First-principles data

We ran LDA on a sheet of AlSe and found that its conduction band minimum below the vacuum level is 3.56 eV.